formula; space group; system; method; average electron effective mass [m₀]
SiGeC2; P3m1; at 2 GPa; GGA-PBEsol; 0.39
Sr2TaNbO7; Amm2; -; GGA-PBEsol; 0.68
tetragonal In4GeP2Te; I-42m; -; r²SCAN; 0.03
SiCl2F3I; Cmce; at 0.5 GPa; HSE06+D3(BJ); 1.39